First-principles data

BaSr3Te4 (P4/mmm, No. 123) was studied in MACE-MPA-0 (machine-learned potential) (remark: without LO-TO splitting), where its highest Γ-point phonon frequency equals 126 1/cm.